Formula	System	Method	Remark	Nearest-neighbor distance from the molecule's H to surface N [Å]	Height of the precursor Ru atom above the topmost heavy atom of the undisturbed layer [Å]	sum of the Bader net atomic charges over the adsorbed molecule [e]
amorphous Si3N4 with 4.3 NH2 and 4.3 NH per nm²	dicarbonyl(cyclopentadienyl)(ethyl)ruthenium adsorbed on a full inhibitor layer of acetic acid (bound by AcOH + NH2* → C2H3O2* + NH3; 4.3 per nm²), 1.16 nm² cell	r²SCAN+rVV10	one patch of a glass that a learned potential made; the slab has a lower form	2.52	1.5	0.01